Simulation summary

Zr3TiSb2As2 in P3m1, Hf at the Zr position (site 2 of 3), 1/12 substitution by r2SCAN+SOC → density of states within about 0.4 eV of the Fermi energy 0.365 states/eV per atom
BaPt2Al2 in P4/nmm, neutral Pt interstitial, 30 atoms/cell by HSE06 → density of states within about 0.4 eV of the Fermi energy 0.419 states/eV per atom